Computed values

1. underdense amorphous InGaZnO4 of density 4.75 g/cm³, H atom (neighbours Zn at 1.77 Å (which has 3 O), In at 1.88 Å (4 O); nearest O at 2.80 and 2.83 Å) at an O vacancy holding one H (charge 0; as H on metal; the missing O was bonded to 1 In, 1 Ga and 1 Zn; nearest metals In at 1.7 Å, Zn at 2.2 Å, Zn at 3.2 Å, In at 3.4 Å and Ga at 3.4 Å): LAK on r2SCAN geometries (remark: a learned potential made the glass; this form is never the stable one in HSE06) net s spin on the atom (in its PAW sphere) 0.006 electrons